First-principles data

1. Cl_i in amorphous InGaZnO₄ generated with a cooling rate of 3 K/ps, charge -1, as a chloride ion, with Cl bonded to Zn at 2.29 Å, Zn at 2.46 Å: DFT-r2SCAN (remark: a learned potential made the glass) maximum harmonic wavenumber ν̃_max of the defect atoms, host held fixed 258 cm-1, atoms-in-molecules (AIM) charge on that chlorine atom -0.66 e